The neutral point defect Al_As (site 2 of 2) in Al4As3P (I-42m) (64-atom simulation cell) was studied in DFT-LDA, where its total spin magnetic moment of the cell equals 1.961 μ_B and its largest local spin magnetic moment μ_spin equals 0.571 μ_B.
Se substituting for Bi in CsNaTlBi (R3m) (1 in 8) was studied in DFT (PBEsol) (remark: doubtful: the moment doesn't fit the electron count, so bands are partly filled on this k-mesh), where its total spin magnetic moment of the cell equals 0.778 μ_B and its largest local spin magnetic moment μ_spin equals 0.080 μ_B.
The neutral point defect V_H in FH3K4 (Pm-3m) (32-atom simulation cell) was studied in r2SCAN meta-GGA, where its total spin magnetic moment of the cell equals 1 μ_B and its largest local spin magnetic moment μ_spin equals 0.016 μ_B.
The neutral point defect H_i in F6Fr2KNi (I4/mmm) (30-atom simulation cell) was studied in r2SCAN meta-GGA, where its total spin magnetic moment of the cell equals 8 μ_B and its largest local spin magnetic moment μ_spin equals 2.144 μ_B.
The neutral point defect F_i in rhombohedral CaO4U (24-atom simulation cell) was studied in r2SCAN meta-GGA (remark: doubtful: the cell isn't fully relaxed), where its total spin magnetic moment of the cell equals 0.000 μ_B and its largest local spin magnetic moment μ_spin equals 0.000 μ_B.
The point defect Re_Nb in BaNb2O6 (barium metaniobate) (Pbam) (sublattice concentration 1/8) was studied in r2SCAN+rVV10, where its total spin magnetic moment of the cell equals 2 μ_B.
Within r2SCAN+rVV10, a neutral Ga vacancy (site 5 of 6) in In2Ga6AsSb7 (Cm) (48-atom cell) (remark: doubtful: the moment doesn't fit the electron count, so bands are partly filled on this k-mesh) is found to have a total spin magnetic moment of the cell of 0.778 μ_B and a largest local spin magnetic moment μ_spin of 0.124 μ_B.
Within MS1, the point defect S_F (site 2 of 4) in BaBr2F8 (barium tetrafluorobromate) (I-4) (sublattice concentration 1/32) is found to have a total spin magnetic moment of the cell of 1.002 μ_B and a largest local spin magnetic moment μ_spin of 0.472 μ_B.
Within SCAN+rVV10, Bi substituting for Hf in HfZrO4 (I41md) (1 in 4) is found to have a total spin magnetic moment of the cell of 1 μ_B and a largest local spin magnetic moment μ_spin of 0.221 μ_B.
A neutral Se vacancy (site 3 of 3) in Hf2Se3Te (P2/m) (24-atom cell) was studied in rVV10 (remark: doubtful: the moment doesn't fit the electron count, so bands are partly filled on this k-mesh), where its total spin magnetic moment of the cell equals 1.714 μ_B and its largest local spin magnetic moment μ_spin equals 0.201 μ_B.
Within HSEsol, the point defect Si_Al in AlFe2Ta (P4/mmm) (sublattice concentration 1/8) (remark: doubtful) is found to have a total spin magnetic moment of the cell of 1.001 μ_B.
Within DFT (PBEsol), the point defect Pd_Co in CoTi (Pm-3m) (sublattice concentration 1/16) (remark: doubtful) is found to have a total spin magnetic moment of the cell of 10.43 μ_B.
Within DFT-LDA, the point defect Sn_Bi in Bi2Fe (I4/mcm) (sublattice concentration 1/16) (remark: doubtful) is found to have a total spin magnetic moment of the cell of 17.05 μ_B.
The neutral point defect V_As in AsSr (Immm) (32-atom simulation cell) was studied in TPSS (remark: doubtful: the moment doesn't fit the electron count, so bands are partly filled on this k-mesh), where its total spin magnetic moment of the cell equals 0.500 μ_B and its largest local spin magnetic moment μ_spin equals 0.042 μ_B.
Within DFT (PBEsol), the neutral point defect V_Al (site 4 of 5) in Al5GaInP7 (R3m) (42-atom simulation cell) (remark: doubtful) is found to have a total spin magnetic moment of the cell of 0.987 μ_B.
Within TASK, a neutral Mn vacancy in MnB2GeO6 (R-3) (40-atom cell) is found to have a total spin magnetic moment of the cell of 13 μ_B and a largest local spin magnetic moment μ_spin of 4.253 μ_B.
Within r2SCAN meta-GGA, the point defect Co_Ag (next to 7 Ag and 3 Te) in Ag3RbTe2 (P-1) (sublattice concentration 1/18) is found to have a total spin magnetic moment of the cell of 2 μ_B and a largest local spin magnetic moment μ_spin of 1.877 μ_B.
Within MS1, Se substituting for F in LaSF (P-6m2) (1 in 18) is found to have a total spin magnetic moment of the cell of 0.999 μ_B and a largest local spin magnetic moment μ_spin of 0.270 μ_B.
Within r2SCAN+rVV10, the neutral point defect V_As (site 1 of 4) in As2GaIn (R3) (32-atom simulation cell) (remark: doubtful) is found to have a total spin magnetic moment of the cell of 1 μ_B.
Within DFT (PBEsol), the point defect N_O in AuBa2O6Y (Fm-3m) (sublattice concentration 1/24) is found to have a total spin magnetic moment of the cell of 1 μ_B and a largest local spin magnetic moment μ_spin of 0.602 μ_B.
The point defect Cd_In (site 1 of 2) in CsI6In2La (R3) (25% Cd-doped) was studied in WC, where its total spin magnetic moment of the cell equals 1 μ_B and its largest local spin magnetic moment μ_spin equals 0.356 μ_B.
Within r2SCAN meta-GGA, the point defect Ru_Zr in tetragonal zirconia (sublattice concentration 1/16) is found to have a total spin magnetic moment of the cell of 2 μ_B and a largest local spin magnetic moment μ_spin of 1.259 μ_B.
Within DFT (PBEsol), the point defect Cr_Pb in pyrite-type lead dioxide (sublattice concentration 1/8) (remark: doubtful: the moment doesn't fit the electron count, so bands are partly filled on this k-mesh) is found to have a total spin magnetic moment of the cell of 1.531 μ_B and a largest local spin magnetic moment μ_spin of 1.224 μ_B.
The neutral point defect Co_Y in Co4MnY (F-43m) (24-atom simulation cell) was studied in HSE06 hybrid DFT (remark: doubtful), where its total spin magnetic moment of the cell equals 43.5 μ_B.
Within r2SCAN meta-GGA, Re substituting for Si (site 1 of 5) in SiC (P3m1) (1 in 20) (remark: doubtful: the moment doesn't fit the electron count, so bands are partly filled on this k-mesh) is found to have a total spin magnetic moment of the cell of 1.101 μ_B and a largest local spin magnetic moment μ_spin of 0.903 μ_B.
Within LAK, the neutral point defect v_V in NbO4V (C2/c) (24-atom simulation cell) is found to have a total spin magnetic moment of the cell of 3 μ_B and a largest local spin magnetic moment μ_spin of 0.978 μ_B.
Within PBEsol+SOC, the point defect Sn_Si in CuSiO3 (copper metasilicate) (Pmma) (sublattice concentration 1/6) (remark: not the ground state; doubtful: the moment doesn't fit the electron count, so bands are partly filled on this k-mesh) is found to have a total spin magnetic moment of the cell of 3.854 μ_B, a largest local spin magnetic moment μ_spin of 0.581 μ_B and a maximum absolute local orbital moment of 0.058 μ_B.
The point defect Ga_Sn in Au2Cs2S4Sn (C2/c) (sublattice concentration 1/4) was studied in r2SCAN meta-GGA, where its total spin magnetic moment of the cell equals 1 μ_B and its largest local spin magnetic moment μ_spin equals 0.300 μ_B.
The point defect Te_At (site 1 of 4) in At3Cd (C2) (sublattice concentration 1/24) was studied in DFT (PBEsol), where its total spin magnetic moment of the cell equals 1 μ_B and its largest local spin magnetic moment μ_spin equals 0.385 μ_B.
The point defect W_Hg in stannite Cu2HgSiTe4 (I-42m) (sublattice concentration 1/4) was studied in r2SCAN+D3(BJ)-ATM (remark: doubtful: the moment doesn't fit the electron count, so bands are partly filled on this k-mesh), where its total spin magnetic moment of the cell equals 1.852 μ_B and its largest local spin magnetic moment μ_spin equals 1.086 μ_B.
Within HSE06+D3(BJ), the neutral point defect S_Se (site 3 of 3) in S5Se3VW3 (P3m1) (36-atom simulation cell) is found to have a total spin magnetic moment of the cell of 3.001 μ_B and a largest local spin magnetic moment μ_spin of 1.122 μ_B.
Ti substituting for Bi in rhombohedral Bi2Se3 (R-3m) (1 in 14) was studied in RS-DDH, where its total spin magnetic moment of the cell equals 1 μ_B.